DFT results

| compound | symmetry | case | method | result |
|---|---|---|---|---|
| SbAlTe3 | P-1 | tin at the antimony position, 1 out of 6 | DFT (r2SCAN) | computed gap between filled and empty levels 0.000 eV |
| RbGeSbBr6 | P312 | neutral Br vacancy, 27-atom cell | hybrid DFT (HSE06) | computed gap between filled and empty levels 1.353 eV; net spin moment of the cell 1 μB; largest spin moment on one atom 0.358 μB |
| ordered Cd0.6Hg0.4Se | Cm | - | DFT-PBEsol | computed gap between filled and empty levels 0.000 eV |
| Ca2LaBiO6 | R-3 | S substituting for O, 16.7% S | MS1 | computed gap between filled and empty levels 1.593 eV |
| scheelite-type YVO4 | - | phosphorus at the oxygen position, 1 out of 16 | DFT (LDA) | computed gap between filled and empty levels 0.276 eV |
| Na2CuAs (sodium copper arsenide) | Cmcm | neutral missing copper atom, 32-atom supercell | DFT (r2SCAN) | computed gap between filled and empty levels 0.000 eV |
| Pt3BSi8P6 | P1 | far configuration | hybrid DFT (HSE06) | computed gap between filled and empty levels 0.000 eV |
| hexagonal GaTe | P63/mmc | Cd substituting for Te, 1 in 16 | DFT (LDA) | computed gap between filled and empty levels 0.000 eV |
| ZnFePO5 | P-1 | - | HISS | computed gap between filled and empty levels 4.481 eV; largest spin moment on one atom 4.176 μB |
| GdSiO | C2/m | neutral gadolinium self-interstitial, 24-atom supercell | DFT (r2SCAN) | computed gap between filled and empty levels 0.000 eV |
| ZnRhF6 | R-3 | Bi substituting for Rh, 1 in 4 | hybrid DFT (HSE06) | computed gap between filled and empty levels 0.214 eV; net spin moment of the cell 4 μB; largest spin moment on one atom 0.696 μB |
| Li3NbO4 (lithium niobium oxide) | I-43m | phosphorus at the oxygen position (next to 3 Li and 3 Nb), 1 out of 16 | CAM-B3LYP | computed gap between filled and empty levels 4.407 eV; net spin moment of the cell 1 μB; largest spin moment on one atom 0.345 μB |